First-principles data

r²SCAN predicts that CsKTlGaPb2 (Pmm2) (1 + 1 superlattice) has an average nearest-neighbor distance around Tl (CN = 4) of 3.077 Å.